DFT results

trigonal HfTiNbN3 in P3m1, substitutional sulfur on the nitrogen site (S_N) (next to 3 Hf and 3 Nb), 1 out of 27 / r2SCAN / unit cell dimension a 3.135 angstrom / c 7.648 angstrom / average of the 6 shortest interatomic distances from the doping site 2.460 angstrom / relative change in volume per atom 1.971 %